| Compound | Symmetry | Functional | Calculated widest gap in the density of states around E$_{F}$ [eV] | Calculated E$_{LUMO}$ − E$_{HOMO}$ [eV] |
|---|---|---|---|---|
| Cd1 Cl6 Sn1 | R$\bar{3}$, No. 148 | DFT (PBEsol) | 1.956 | 1.956 |